DFT results

We ran HSE06 on Mg2Ge (Pnma) and found that its computed band gap E_g is 0.00 eV. Experiment gives Mg2Ge (antifluorite, Fm-3m) a band gap of 0.54 eV (298 K, indirect).
When ferroelectric lithium tantalate (-1% [1-100] uniaxial strain) is calculated with r2SCAN0, the computed band gap E_g is 6.40 eV. Measurements on unstrained LiTaO3 (R3c) find a band gap of 4.7 eV.
When Sn4Ge3Si3 (Imm2, no. 44) is calculated with LDA, the computed band gap E_g is 0.00 eV.
When Ag2Cr3NbS8 (R-3m) (spins up-up-down) is calculated with HSE06 (remark: doubtful), the computed band gap E_g is 0.23 eV.